CsSbF₄(100) slab [C2], 15.1 Å film / LDA / ionization potential (IP): 6.87 eV
ordered LaAs₀.₅Sb₀.₅(11-20) slab [P6₃/mmc], 4.4 Å film / PBEsol / ionization potential (IP): 3.55 eV